At the r²SCAN level, an In atom (bonded to 6 O; 3.72 Å from the defect) at an O vacancy (charge 0; the missing O was bonded to 2 In and 2 Ga; nearest metals Ga at 1.7 Å, In at 1.9 Å, Ga at 2.6 Å, In at 2.7 Å and Ga at 3.6 Å) in a-InGaZnO (In:Ga:Zn = 2:3:1) (remark: such values missed their lab check, which had only other elements; a learned potential made the glass) shows an indium-115 quadrupolar coupling C_Q of -299 MHz and an EFG asymmetry parameter η of 0.64.
At the LAK on r2SCAN geometries level, an In atom (bonded to 5 O; 2.07 Å from the defect) at an O vacancy (charge +2; the missing O was bonded to 4 In; nearest metals In at 2.1 Å, In at 2.2 Å, In at 2.4 Å, In at 2.6 Å and In at 3.5 Å) in a-InGaO (In:Ga = 3:1) (remark: such values missed their lab check, which had only other elements; a learned potential made the glass; the structure isn't a minimum in HSE06; the sign means little, as η is near 1) shows an indium-115 quadrupolar coupling C_Q of 315 MHz.
At the r²SCAN level, an In atom (bonded to 5 O; 3.80 Å from the defect) at an O vacancy holding one H (charge -1; as H on metal; the missing O was bonded to 4 In; nearest metals In at 2.0 Å, In at 2.4 Å, Zn at 2.6 Å, In at 2.8 Å and In at 2.8 Å) in a-InGaZnO (In:Ga:Zn = 10:1:1) (remark: such values missed their lab check, which had only other elements; a learned potential made the glass; it may ionize in a larger cell; metals trap two of the electrons, and in HSE06 such forms are almost never as stable as charge +1; includes a lasting rearrangement of the glass) shows an indium-115 quadrupolar coupling C_Q of 194 MHz and an EFG asymmetry parameter η of 0.40.
At the r²SCAN level, an In atom (bonded to 5 O; to 6 O without the defect; 2.63 Å from the defect) at an O vacancy holding two H (charge +2; as one H on metal and a hydroxyl; the missing O was bonded to 4 In; nearest metals In at 2.1 Å, In at 2.5 Å, In at 2.6 Å, In at 3.1 Å and In at 3.7 Å) in a-InGaZnO (In:Ga:Zn = 3:1:1) (remark: such values missed their lab check, which had only other elements; a learned potential made the glass) shows an indium-115 quadrupolar coupling C_Q of 129 MHz and an EFG asymmetry parameter η of 0.38.
At the LAK on r2SCAN geometries level, an In atom (bonded to 7 O at 2.15 to 2.60 Å) in amorphous In-Ga oxide (In:Ga = 2:1) (defect-free, quenched sample 5) (remark: such values missed their lab check, which had only other elements; a learned potential made the glass) shows an indium-115 quadrupolar coupling C_Q of 204 MHz.
According to LAK on r2SCAN geometries, an In atom (bonded to 6 O and 1 H; to 6 O without the defect; 2.11 Å from the defect) at an O vacancy with one H 2.3 Å away (charge -1; as H on metal; the missing O was bonded to 1 In and 3 Ga; the metals nearest to the vacant site are Ga at 1.6 Å, Ga at 1.7 Å, Ga at 2.3 Å, In at 2.7 Å and Ga at 3.3 Å) in a-InGaO (In:Ga = 1:2) (remark: such values missed their lab check, which had only other elements; a learned potential made the glass; metals trap two of the electrons, and in HSE06 such forms are almost never as stable as charge +1) has an indium-115 quadrupolar coupling C_Q of 134 MHz.
According to HSE06 on r2SCAN geometries, an In atom (bonded to 5 O; to 6 O without the defect; 2.30 Å from the defect) at an O vacancy (charge +2; the missing O was bonded to 2 In and 1 Zn; nearest metals In at 2.3 Å, Zn at 2.4 Å, In at 2.6 Å, Zn at 2.9 Å and In at 3.1 Å) in a-InGaZnO (In:Ga:Zn = 4:1:1) (remark: such values missed their lab check, which had only other elements; a learned potential made the glass; the sign means little, as η is near 1) has an indium-115 quadrupolar coupling C_Q of 407 MHz.
At the r²SCAN level, an In atom (bonded to 5 O; 3.78 Å from the defect) at an O vacancy holding two H (charge +2; as one H on metal and a hydroxyl; the missing O was bonded to 2 In, 1 Ga and 1 Zn; nearest metals Zn at 1.8 Å, Ga at 1.9 Å, In at 2.8 Å, In at 2.8 Å and In at 3.2 Å) in amorphous In-Ga-Zn oxide (In:Ga:Zn = 3:2:1) (remark: such values missed their lab check, which had only other elements; a learned potential made the glass) shows an indium-115 quadrupolar coupling C_Q of 272 MHz and an EFG asymmetry parameter η of 0.73.
According to LAK on r2SCAN geometries, an In atom (bonded to 5 O at 2.04 to 2.12 Å) in a-InGaZnO (In:Ga:Zn = 2:1:2) (non-defective cell, melt-quench realization 6) (remark: such values missed their lab check, which had only other elements; a learned potential made the glass) has an indium-115 quadrupolar coupling C_Q of 231 MHz.
At the r²SCAN level, an In atom (bonded to 5 O and 1 H; to 5 O without the defect; 2.42 Å from the defect) at an O vacancy with one H 2.4 Å away (charge -1; as H on metal; the missing O was bonded to 1 In and 2 Zn; the metals nearest to the vacant site are Zn at 1.5 Å, Zn at 1.6 Å, In at 2.4 Å, Zn at 2.8 Å and Zn at 2.9 Å) in a-InGaZnO (In:Ga:Zn = 5:1:6) (remark: such values missed their lab check, which had only other elements; a learned potential made the glass; it may ionize in a larger cell; metals trap two of the electrons, and in HSE06 such forms are almost never as stable as charge +1) shows an indium-115 quadrupolar coupling C_Q of -160 MHz and an EFG asymmetry parameter η of 0.65.
According to HSE06 on r2SCAN geometries, an In atom (with a share of the trapped electrons; neighbours O at 2.17, 2.18, 2.28, 2.31 and 2.44 Å; nearest metal In at 2.78 Å; 4.45 Å from the defect) at interstitial H (charge -1; as a hydroxyl; nearest metals In at 2.5 Å, In at 2.5 Å, In at 2.7 Å, Zn at 2.8 Å and In at 2.9 Å) in a-InZnO (In:Zn = 1:1) (remark: such values missed their lab check, which had only other elements; a learned potential made the glass; it may ionize in a larger cell; metals trap two of the electrons, and in HSE06 such forms are almost never as stable as charge +1) has an indium-115 quadrupolar coupling C_Q of -262 MHz and an EFG asymmetry parameter η of 0.65.
According to r²SCAN, an In atom (bonded to 5 O; 3.66 Å from the defect) at interstitial H (charge -1; as H on metal; nearest metals Zn at 1.6 Å, In at 1.9 Å, Zn at 2.5 Å, Ga at 3.5 Å and Ga at 3.5 Å) in amorphous InGaZnO4 (remark: such values missed their lab check, which had only other elements; a learned potential made the glass; usually not the lowest form at this charge; the sign means little, as η is near 1) has an indium-115 quadrupolar coupling C_Q of 183 MHz and an EFG asymmetry parameter η of 0.90.